r2SCAN ΔSCF on r2SCAN+rVV10 geometries gives an F atom (in F2N; bonded to N; one of 2 alike) of reacted NF3 (split into CH3F2N (with CH3 from the slab, with no bond to the surface) and F (on Si)) on TMS-functionalized α-cristobalite SiO2(101) with 2.4 O-TMS and 2.4 OH per nm² (adsorbate coverage of 0.61 per nm²) (remark: not checked against measurements; one of several forms of this termination; other products may be lower) a F 1s binding energy shift relative to F bonded to N in gas-phase NF3 of -3.23 eV, a F 1s binding-energy shift excluding final-state relaxation, relative to F bound to N in gaseous NF3 of -1.92 eV and a final-state term of ΔBE(F 1s) vs. gas-phase NF3 (reference F bonded to N) of -1.31 eV.